{"formula": "α-quartz silicon(IV) oxide", "case": "arsenic on the oxygen site (AsO), net spin 1 μB at charge +2 and 0 μB at charge +1, in a metastable form at charge +2", "xc": "HISS", "remark": "the spin is unsure; one vibration describes it poorly; a lower state was found; such barriers missed their lab check, and real ones can be far lower", "classical hole trapping barrier from configuration-coordinate potential energy curves, defect charge +1 before capture [eV]": 0.00, "Marcus barrier for hole capture in charge state +1 [eV]": 0.00}
{"formula": "zircon-type hafnium(IV) silicate", "case": "oxygen vacancy (VO), net spin 0 μB at charge 0 and 1 μB at charge -1", "xc": "HISS", "remark": "one charge is never the lowest (negative U); the carrier changes its orbital on the way; from an extrapolated curve; such barriers missed their lab check, and real ones can be far lower", "E_b,n (classical, CC diagram, q = 0 before capture) [eV]": 0.04}
{"formula": "beta-Si3N4", "sg": "P63/m", "case": "Cd on Si's site, net spin 1 μB at charge +1 and 2 μB at charge 0", "xc": "DFT-HSE06", "remark": "the spin is unsure; a lower electronic state was found; one vibration describes it poorly; such barriers missed their lab check, and real ones can be far lower", "E_b,n (classical, CC diagram, q = +1 before capture) [eV]": 1.35, "classical hole trapping barrier from configuration-coordinate potential energy curves, defect charge 0 before capture [eV]": 0.21}
{"formula": "cubic diindium trioxide", "case": "lithium on the indium site (LiIn), on the In site with 6 O neighbours at a mean 2.19 Å, net spin 1 μB at charge -1 and 0 μB at charge -2", "xc": "DFT-r2SCAN", "remark": "one charge is never the lowest (negative U); the host also self-traps holes; from an extrapolated curve; such barriers missed their lab check, and real ones can be far lower", "classical hole trapping barrier from configuration-coordinate potential energy curves, defect charge -2 before capture [eV]": 0.08, "Marcus barrier for hole capture in charge state -2 [eV]": 0.01}
{"formula": "4H-SiC", "sg": "P63mc", "case": "interstitial Pt, net spin 0 μB at charge +2 and 1 μB at charge +1", "xc": "HISS", "remark": "from an extrapolated curve; such barriers missed their lab check, and real ones can be far lower", "classical hole trapping barrier from configuration-coordinate potential energy curves, defect charge +1 before capture [eV]": 0.01}
{"formula": "diamond cubic elemental silicon", "sg": "Fd-3m", "case": "interstitial zirconium atom (Zrᵢ), net spin 3 μB at charge +1 and 2 μB at charge 0", "xc": "DFT-HSE06", "remark": "the spin is unsure; from an extrapolated curve; such barriers missed their lab check, and real ones can be far lower", "E_b,n (classical, CC diagram, q = +1 before capture) [eV]": 0.22}
{"formula": "zincblende indium monophosphide", "sg": "F-43m", "case": "gallium on the phosphorus site (GaP), net spin 3 μB at charge +1 and 2 μB at charge 0", "xc": "HISS", "remark": "the same atoms are lower as another defect; the spin is unsure; from an extrapolated curve; such barriers missed their lab check, and real ones can be far lower", "E_b,n (classical, CC diagram, q = +1 before capture) [eV]": 0.35}
{"formula": "baddeleyite-type hafnium(IV) oxide", "case": "arsenic on the hafnium site (AsHf), net spin 0 μB at charge +1 and 1 μB at charge 0", "xc": "DD-r2SCAN", "remark": "one charge is never the lowest (negative U); from an extrapolated curve; such barriers missed their lab check, and real ones can be far lower", "E_b,n (classical, CC diagram, q = +1 before capture) [eV]": 0.23}
{"formula": "alpha-aluminum(III) oxide", "case": "osmium on the aluminum site (OsAl), net spin 2 μB at charge +3 and 3 μB at charge +2", "xc": "DFT-r2SCAN", "remark": "one charge would lose its carrier to a band; such barriers missed their lab check, and real ones can be far lower", "classical hole trapping barrier from configuration-coordinate potential energy curves, defect charge +2 before capture [eV]": 0.39}
{"formula": "InGaZnO₄ (indium gallium zinc oxide)", "sg": "P2/m", "case": "vacancy–vacancy defect pair (VGa–VO), with its cations ordered, on the O site with 2 Ga + 2 Zn neighbours at a mean 1.99 Å, net spin 1 μB at charge +2 and 2 μB at charge +1, in a metastable form at charge +2", "xc": "DFT-HSE06", "remark": "may be a broken-symmetry spin state; one charge is never the lowest (negative U); such barriers missed their lab check, and real ones can be far lower", "E_b,n (classical, CC diagram, q = +2 before capture) [eV]": 1.41, "classical hole trapping barrier from configuration-coordinate potential energy curves, defect charge +1 before capture [eV]": 0.11}
{"formula": "wurtzite AlN", "sg": "P63mc", "case": "Ge on N's site, net spin 1 μB at charge +4 and 2 μB at charge +3", "xc": "DFT-r2SCAN", "remark": "one charge is never the lowest (negative U); an unsure charge correction; such barriers missed their lab check, and real ones can be far lower", "classical hole trapping barrier from configuration-coordinate potential energy curves, defect charge +3 before capture [eV]": 0.24}
{"formula": "Si2N2O", "sg": "Cmc21", "case": "vacancy of Si, net spin 0 μB at charge -2 and 1 μB at charge -3, in a metastable form at charge -3", "xc": "DD-r2SCAN", "remark": "a lower electronic state was found; the carrier changes its orbital on the way; one vibration describes it poorly; from an extrapolated curve; such barriers missed their lab check, and real ones can be far lower", "E_b,n (classical, CC diagram, q = -2 before capture) [eV]": 0.03}
{"formula": "hexagonal La2O3", "sg": "P-3m1", "case": "Zn on La's site, net spin 1 μB at charge 0 and 0 μB at charge -1", "xc": "DFT-r2SCAN", "remark": "the same atoms are lower as another defect; the host also self-traps holes; from an extrapolated curve; such barriers missed their lab check, and real ones can be far lower", "classical hole trapping barrier from configuration-coordinate potential energy curves, defect charge -1 before capture [eV]": 0.10, "Marcus barrier for hole capture in charge state -1 [eV]": 0.12}
{"formula": "α-gallium mononitride", "case": "lithium on the gallium site (LiGa), net spin 2 μB at charge 0 and 1 μB at charge -1", "xc": "DFT-r2SCAN", "remark": "from an extrapolated curve; such barriers missed their lab check, and real ones can be far lower", "classical hole trapping barrier from configuration-coordinate potential energy curves, defect charge -1 before capture [eV]": 0.00, "Marcus barrier for hole capture in charge state -1 [eV]": 0.00}
{"formula": "diamond-cubic Ge", "sg": "Fd-3m", "case": "Sb on Ge's site next to a vacancy of Ge, net spin 1 μB at charge 0 and 2 μB at charge -1", "xc": "DFT-HSE06", "remark": "the spin is unsure; depends on the cell's size; from an extrapolated curve; such barriers missed their lab check, and real ones can be far lower", "E_b,n (classical, CC diagram, q = 0 before capture) [eV]": 1.03}
{"formula": "beta-Ga2O3", "sg": "C2/m", "case": "Tc on Ga's site, on the Ga site with 6 O neighbours at a mean 2.00 Å, net spin 2 μB at charge +2 and 3 μB at charge +1", "xc": "DFT-r2SCAN", "remark": "the host also self-traps holes; such barriers missed their lab check, and real ones can be far lower", "classical hole trapping barrier from configuration-coordinate potential energy curves, defect charge +1 before capture [eV]": 0.07}
{"formula": "zincblende SiGe", "case": "interstitial silicon (Siᵢ), an ordered alloy, net spin 0 μB at charge +2 and 1 μB at charge +1", "xc": "DFT-HSE06", "remark": "it has rearranged away from the named sites; one charge is never the lowest (negative U); one vibration describes it poorly; such barriers missed their lab check, and real ones can be far lower", "classical hole trapping barrier from configuration-coordinate potential energy curves, defect charge +1 before capture [eV]": 0.01}
{"formula": "monoclinic ZrO2", "sg": "P21/c", "case": "Rh on Zr's site, net spin 1 μB at charge -4 and 0 μB at charge -5, in a metastable form at charge -5", "xc": "HISS", "remark": "one charge is never the lowest (negative U); it has rearranged away from the named sites; a lower electronic state was found; one vibration describes it poorly; such barriers missed their lab check, and real ones can be far lower", "E_b,n (classical, CC diagram, q = -4 before capture) [eV]": 0.45, "E_b (Marcus), electron capture, q = -4 [eV]": 0.33}